| compound | symmetry | functional | relative total energy (P3m1 phase taken as zero) [meV/atom] |
|---|---|---|---|
| 15R-zinc sulfide | No. 160 | MACE-MPA-0+D3(BJ) (machine-learned potential) | 1.47 |